Relaxed structures from a DFT study of one impact of a neutral 5 eV F atom on bare Si(100), with buckled dimers (p(2×2)); incident along the normal, aimed at a point 0.1 Å from the highest Si atom, on a line that passes 0.10 Å from Si at the top and 1.82 Å from Si 1.4 Å below the top

They can include metastable forms, forms that only their symmetry keeps from distorting, and reference structures, such as a clean host or a free molecule. Many lattices were held, and may come from another functional. Learned potentials proposed many of the starting structures, and made any amorphous part.

A slab after an impact (1 F, 32 H and 144 Si atoms, net moment 1 μB), relaxed in r2SCAN with the first 64 atoms held:
177
Lattice="10.8715 10.8715 0 -10.8715 10.8715 0 0 0 25.9" pbc="T T F"
H -1.903 3.509 2
H 3.515 3.532 2.007
H -0.791 4.62 2
H 4.622 4.638 2.007
H -4.622 6.233 2.007
H 0.791 6.251 2
H -3.515 7.339 2.007
H 1.903 7.362 2
H -7.338 8.945 2
H 3.533 8.945 2
H -1.92 8.968 2.007
H 8.951 8.968 2.007
H -6.227 10.056 2
H -0.814 10.074 2.007
H 4.644 10.056 2
H 10.057 10.074 2.007
H -10.057 11.669 2.007
H -4.644 11.687 2
H 0.814 11.669 2.007
H 6.227 11.687 2
H -8.951 12.775 2.007
H -3.533 12.798 2
H 1.92 12.775 2.007
H 7.338 12.798 2
H -1.903 14.381 2
H 3.515 14.404 2.007
H -0.791 15.492 2
H 4.621 15.51 2.007
H -4.622 17.105 2.007
H 0.791 17.123 2
H -3.515 18.211 2.007
H 1.903 18.234 2
Si 0 0 2.928
Si -2.718 2.718 2.928
Si 2.718 2.718 2.928
Si -5.436 5.436 2.928
Si 0 5.436 2.928
Si 5.436 5.436 2.928
Si -8.154 8.154 2.928
Si -2.718 8.154 2.928
Si 2.718 8.154 2.928
Si 8.154 8.154 2.928
Si -5.436 10.872 2.928
Si 0 10.872 2.928
Si 5.436 10.872 2.928
Si -2.718 13.589 2.928
Si 2.718 13.589 2.928
Si 0 16.307 2.928
Si -1.359 1.359 4.287
Si -4.077 4.077 4.287
Si 1.359 4.077 4.287
Si -6.795 6.795 4.287
Si -1.359 6.795 4.287
Si 4.077 6.795 4.287
Si -9.513 9.513 4.287
Si -4.077 9.513 4.287
Si 1.359 9.513 4.287
Si 6.795 9.513 4.287
Si -6.795 12.231 4.287
Si -1.359 12.231 4.287
Si 4.077 12.231 4.287
Si -4.077 14.948 4.287
Si 1.359 14.948 4.287
Si -1.359 17.666 4.287
Si -2.719 5.435 5.624
Si -0.001 8.153 5.617
Si -8.151 10.877 5.615
Si 2.725 10.872 5.634
Si -5.43 13.588 5.618
Si 5.438 13.583 5.627
Si -2.732 16.331 5.637
Si 0.001 19.019 5.62
Si -0.004 2.719 5.659
Si 2.719 5.435 5.655
Si -5.438 8.149 5.657
Si 5.434 8.16 5.669
Si -2.72 10.872 5.653
Si 8.154 10.868 5.662
Si -0.005 13.59 5.658
Si 2.717 16.302 5.656
Si -1.39 4.088 6.998
Si -4.074 6.751 6.997
Si 1.331 6.811 6.986
Si 6.822 6.822 7.038
Si -6.821 9.53 6.982
Si -1.357 9.48 6.981
Si 4.068 9.536 7.023
Si -9.477 12.223 6.984
Si -4.096 12.247 6.992
Si 1.366 12.198 6.997
Si 6.77 12.24 7.005
Si -6.755 14.942 6.983
Si 4.081 14.911 6.992
Si -1.395 14.967 6.984
Si 1.332 17.673 6.989
Si -1.332 20.36 6.991
Si -0.059 5.485 8.341
Si -2.715 8.122 8.332
Si 2.686 8.168 8.343
Si -10.786 10.802 8.312
Si 0.024 10.806 8.339
Si -5.488 10.913 8.332
Si -8.115 13.591 8.333
Si -2.745 13.611 8.347
Si -0.073 16.353 8.333
Si 2.701 19.033 8.328
Si 8.177 8.211 8.419
Si 5.404 10.926 8.405
Si 2.721 13.558 8.355
Si 8.135 13.587 8.36
Si 5.471 16.219 8.353
Si -5.382 16.27 8.354
Si -1.248 1.354 9.54
Si 1.405 4.166 9.575
Si -6.772 6.776 9.572
Si 4.123 6.821 9.588
Si -4.098 9.527 9.576
Si -1.341 12.216 9.586
Si 1.317 14.967 9.576
Si 6.86 9.676 9.746
Si -1.41 6.798 9.798
Si 1.334 9.461 9.8
Si -6.814 12.244 9.786
Si 4.029 12.236 9.84
Si -4.069 14.924 9.818
Si 6.778 14.875 9.832
Si -1.395 17.668 9.81
Si 1.378 20.335 9.799
Si 0.061 2.768 10.822
Si -5.433 8.149 10.906
Si 5.495 8.172 10.907
Si -2.721 10.868 10.894
Si -0.008 13.593 10.922
Si 2.682 16.336 10.871
Si 2.763 5.491 10.955
Si 8.349 11.031 11.101
Si -2.762 5.415 11.176
Si -0.036 8.115 11.218
Si -8.138 10.844 11.17
Si 2.646 10.852 11.193
Si -5.45 13.57 11.204
Si -2.743 16.306 11.225
Si 0.02 18.963 11.201
Si 5.344 13.598 11.28
Si -1.331 3.915 12.297
Si 1.238 1.37 12.356
Si 4.045 9.343 12.363
Si -6.637 9.508 12.436
Si -1.4 9.64 12.43
Si -4.075 12.064 12.428
Si 3.974 15.142 12.407
Si 1.358 17.488 12.445
Si 4.066 4.197 12.462
Si 1.224 6.541 12.509
Si -4.264 6.76 12.452
Si 6.645 6.83 12.451
Si 1.162 12.206 12.474
Si -1.221 14.951 12.458
Si -1.364 20.367 12.487
Si 8.535 12.728 12.879
Si 1.981 3.414 13.136
Si 3.327 7.25 13.15
Si -3.453 8.82 13.164
Si 6.058 10.185 13.164
Si 6.277 12.513 13.223
Si -2.027 12.887 13.17
Si 1.953 14.275 13.186
Si 3.409 18.328 13.162
Si 7.642 8.626 13.578
Si 10.326 11.359 13.609
Si 0.275 4.822 13.849
Si 5.007 5.835 13.883
Si -4.982 10.411 13.874
Si -0.502 11.291 13.888
Si 0.421 15.863 13.906
Si 4.93 16.742 13.873
F 5.57 13.179 14.523
